Computed values

According to DFT-PBEsol, a Ga-on-Al substitution (Ga_Al) in Hf4Al3 (Cmmm, orthorhombic) (site fraction 1/12) has a substitution energy E_sub of -0.25 eV.
According to r2SCAN+rVV10, a Ga-on-Si substitution (Ga_Si) (site 5 of 9) in ordered Ge0.1Si0.9 (R3m, rhombohedral) (site fraction 1/36) (remark: doubtful: it includes the strain energy of another functional's geometry) has a substitution energy E_sub of 0.70 eV.